DFT results

crystal	symmetry	method	integrated intensity of the strongest Raman mode normalized to the total spectral area [%]
Rb2S	Pnma	perturbation theory for the Raman spectrum (r²SCAN, on rev-vdW-DF2's modes)	17